Formula & Symmetry & System & Theory & Remark & Formation energy E$_f$ [eV] \\
\hline
tetragonal Ba2 Pd4 Sc1 Sn3 & P-4m2, tetragonal & neutral tin vacancy (4-fold site), 30-atom cell, from the pure elements & PET-OMat-S (machine-learned potential) & - & 2.77 \\
hexagonal Ni1 Sb2 Y6 & P-62m, hexagonal & neutral yttrium interstitial, 27-atom cell, from the pure elements & MACE-MPA-0 (machine-learned potential) & - & 2.23 \\
trigonal Al5 As4 Ga1 P2 & P3m1, trigonal & neutral gallium on the aluminum site (site 4 of 5), 48-atom cell, from the pure elements & DFT-PBEsol & - & 0.34 \\
orthorhombic Ca1 Mg4 Rh1 & Pmma, orthorhombic & neutral interstitial oxygen, 48-atom cell, from the pure elements & DFT-HSE06 & doubtful: it includes the strain energy of another functional's geometry & -4.58 \\